Crystal; Symmetry; Case; Method; Volume [Å³ per atom]
PdNi3GeSi3; Pm; -2% [010] uniaxial strain; DFT (PBE); 13.3